crystal & space group & system & functional & remark & surface energy σ [J/m²] & measured \\
\hline
Mg2PdO4 & P4_122, tetragonal & (110) surface plane & r2SCAN+rVV10 & - & 1.55 & - \\
AgPN2 & I-42d, tetragonal & (112) surface plane & r2SCAN & - & 1.66 & - \\
LiCo3O6 & C2/m, monoclinic & (001) surface plane & r2SCAN & - & 0.37 & - \\
BeBCN3 & C2221 & (011) surface & r2SCAN & - & 2.18 & - \\
Nb(SeO3)F3 & P3, trigonal & (10-12) surface plane & r2SCAN+rVV10 & - & 0.43 & - \\
Nb9Se16 & P-3m1, trigonal & (0001) surface plane & vdW-DF-cx & - & 0.24 & - \\
alpha-MnBi & - & (21-30) surface plane & r2SCAN & - & 0.71 & - \\
La2AlRhO6 & P2_1/c, monoclinic & (010) surface plane & r2SCAN & - & 1.59 & - \\
ordered PbZr0.2Ti0.8O3 & Cmm2, orthorhombic & (150) surface plane & r2SCAN & - & 0.82 & - \\
Cd2OS & I-42d, tetragonal & (101) surface plane & r2SCAN & - & 0.71 & - \\
Mn31ReN32 & Pm-3m, cubic & (001) surface plane & r2SCAN & - & 0.91 & - \\
LaNi4Si & Cmmm, orthorhombic & (041) surface plane, without spin polarization & r2SCAN & - & 1.63 & - \\
Os4GeSi3 & R3 & (01-12) surface & r2SCAN & may be polar & 2.25 & - \\
Lu2Sc3O7 & C2/m, monoclinic & (101) surface plane & PBEsol & - & 1.31 & - \\
PdPtCdPb & Cmcm, orthorhombic & (131) surface plane & r2SCAN & - & 0.87 & - \\
NbAs & Pmmn, orthorhombic & (001) surface plane & r2SCAN & - & 0.94 & - \\
monoclinic Nb6C5 & C2/m & (11-2) surface & r2SCAN & - & 1.69 & - \\
Ta & Im-3m, cubic & (100) surface plane & r2SCAN & - & 2.67 & Ta (Im-3m): mean surface energy = 2.5 J/m² (at the melting point) \\
CdBe3S4 & P2_1, monoclinic & (101) surface plane & r2SCAN+rVV10 & - & 0.68 & - \\
ordered NaIn0.5Ga0.5Te2 & I-42m, tetragonal & (100) surface plane & r2SCAN+rVV10 & - & 0.28 & - \\
BiTi6S13Cl & P3, trigonal & (0001) surface plane & r2SCAN+rVV10 & - & 0.16 & - \\
CaMo2SiO4(PO4)2 & C2/c, monoclinic & (11-1) surface plane & r2SCAN+rVV10 & - & 1.21 & - \\
NaSr7Ir4Nb4O24 & R3, rhombohedral & (2-1-13) surface plane & r2SCAN & - & 1.47 & - \\
CsSnSe2S & P-1 & (001) surface & r2SCAN+rVV10 & - & 0.18 & - \\
RhHg2 & P4/mmm & (211) surface & r2SCAN+rVV10 & - & 1.31 & - \\
Ag2ZrO3 & C2/m, monoclinic & (100) surface plane & r2SCAN & - & 0.62 & - \\
Ti3Mo2Ru2 & R-3m, rhombohedral & (11-26) surface plane & r2SCAN & - & 3.06 & - \\
HgZr4N3 & P63/mmc & (10-10) surface & r2SCAN & - & 1.71 & - \\
TaPt5Si & P4/mmm, tetragonal & (112) surface plane & r2SCAN & - & 1.46 & - \\
MoCoGe & F-43m, cubic & (111) surface plane & r2SCAN & - & 1.78 & - \\
Tl2TiO3 & Pnma, orthorhombic & (001) surface plane & r2SCAN+rVV10 & perhaps lowered by a distortion & 0.45 & - \\
ZrSn2O6 & P-31m, trigonal & (10-11) surface plane & r2SCAN & - & 1.20 & - \\